DFT results

Formula & Symmetry & System & Theory & Remark & Result \\
\hline
Zr3O & R-3c & O migration by the interstitial mechanism, path: the easiest that leads in all three directions & r²SCAN on a learned potential's paths & - & migration barrier in all three directions 2.13 eV \\
BaSeF & No. 12 & (10-1) slab, Ba-terminated, with Se beneath & r²SCAN+rVV10 & - & outer atoms move out from slab middle (Ba) -0.25 Å \\
BiIrO4 & P21/c & (001) surface, ending in O over Bi & DFT (r2SCAN) & - & work function 5.15 eV \\
rutile tin dioxide & - & Ti atom occupying a Sn lattice site & r²SCAN with HSE06 band edges & - & emission width at 300 K (electron capture at charge +1) 0.62 eV \\
hafnium triselenide & No. 11 & As atom occupying a Se lattice site, crystallographic site 2e, x/a = 0.61, y/b = 0.25, z/c = 0.83 & hybrid DFT (HSE06) & - & transition level above valence band (+1/0) 0.14 eV; transition level below conduction band (+1/0) 0.80 eV; transition level above valence band (0/-1) 0.57 eV; transition level below conduction band (0/-1) 0.37 eV \\
Ni(Ta$_{0.25}$Sb$_{0.75}$)$_2$O$_6$ & No. 136 & random substitutional alloy & hybrid DFT (HSE06) & - & calculated band gap 3.60 eV \\
C & Fd-3m & Al on C's site next to a vacancy of C & hybrid DFT (HSE06) & - & transition level above valence band (+1/0) 0.50 eV; transition level below conduction band (+1/0) 4.80 eV; transition level above valence band (0/-1) 1.31 eV; transition level below conduction band (0/-1) 4.00 eV; transition level above valence band (-1/-2) 2.84 eV; transition level below conduction band (-1/-2) 2.47 eV \\
Rb2TeSe2 & Cmc21 & (010) surface, ending in Te over 2 Se & r²SCAN+rVV10 & - & surface energy 0.38 J/m² \\
Mg4RhCu & I422 & (100) surface, ending in RhCu over 2 Mg and, on the other side, ending in 2 Mg over 2 Mg & DFT (r2SCAN) & - & mean surface energy 1.30 J/m²; mean tensile surface stress averaged over directions 0.8 N/m \\
Tm2MgSe4 & Fd-3m & (110) surface, ending in half a plane of Tm over Se, from the bulk band edges & r²SCAN+rVV10 & 4f levels left out & electron affinity 4.07 eV \\
CaMgGe & Pnma & B on Ge's site, in the growth that favours it most & r²SCAN with HSE06 band edges & - & formation energy with Fermi level in mid gap 1.60 eV \\
V2O4.875Te0.125 & Pmmn & random alloy & r²SCAN+rVV10 & The cell didn't keep the structure that is given, since its atoms moved up to 2.7 Å from their sites, so its values are those of a distorted form & formation energy -2.44 eV per atom \\
MoHoB$_4$ & No. 55 & interstitial H atom & hybrid DFT (HSE06) & 4f levels left out & transition level above valence band (+1/0) 0.51 eV; transition level below conduction band (+1/0) 0.00 eV \\
SrLiP & No. 194 & (0001) slab, terminated by half a plane of LiP, with Sr beneath, from the bulk band edges & DFT (r2SCAN) & - & electron affinity 2.32 eV \\
zirconium trisulfide & No. 63 & (010) slab, terminated by 2 S, with Zr beneath, from the bulk band edges & hybrid DFT (HSE06) & - & electron affinity 4.64 eV \\
AlCuGeS$_4$ & No. 82 & (001) slab, Ge-terminated, with 2 S beneath and, on the other side, terminated by 2 S, with CuAl beneath & DFT (r2SCAN) & - & mean surface energy 0.73 J/m²; filled surface states above valence top 0.34 eV; empty surface states below conduction bottom 0.58 eV; mean tensile surface stress averaged over directions 1.1 N/m \\